First-principles data

crystal & space group & case & functional & remark & result \\
\hline
Cu3Au-type NbIr3 & - & point defect Ru_Nb, site fraction 1/8 & DFT (r2SCAN) & - & density of states N(E) averaged over approximately E_F ± 0.4 eV 0.537 states/eV per atom \\
Zr2MoFe3 & R-3m, rhombohedral & point defect Y_Zr, site fraction 1/12 & DFT (PBEsol) & doubtful: it relaxed to a cell whose proportions differ from the given one's by over 8% & density of states N(E) averaged over approximately E_F ± 0.4 eV 1.001 states/eV per atom; near-E_F spin polarization -0.59 %; total spin moment per cell 0.307 μB; max. atomic spin moment m_s 1.189 μB \\
Hf2TaSe3Te3 & P3m1 & neutral Se vacancy (site 2 of 3), 36-atom cell & DFT-LDA & - & density of states N(E) averaged over approximately E_F ± 0.4 eV 0.493 states/eV per atom \\
La2PtSi2 & C2/m, monoclinic & point defect H_i[0], 30 atoms per supercell & rVV10 & doubtful: the average over energy may be far from the value at the Fermi level itself, and can even change the other way & density of states N(E) averaged over approximately E_F ± 0.4 eV 0.621 states/eV per atom \\
Mg3FeAl9Si5 & P-62m & Zn substituting for Al (3-fold site), 1 in 18 & DFT (r2SCAN) & - & density of states N(E) averaged over approximately E_F ± 0.4 eV 0.196 states/eV per atom \\
Ir4Cu & I4/m, tetragonal & point defect Ag_Cu, site fraction 1/8 & DFT (PBEsol) & - & density of states N(E) averaged over approximately E_F ± 0.4 eV 0.935 states/eV per atom \\
Sc4GaN3 & P63/mmc, hexagonal & point defect S_N (site 1 of 2), 4.17% S substitution & OFR2 & - & density of states N(E) averaged over approximately E_F ± 0.4 eV 0.232 states/eV per atom \\
Y2Ir3Ga & P63/mmc, hexagonal & point defect V_Y[0], 36 atoms per supercell & r2SCAN+D3(BJ)-ATM+SOC & - & density of states N(E) averaged over approximately E_F ± 0.4 eV 0.697 states/eV per atom \\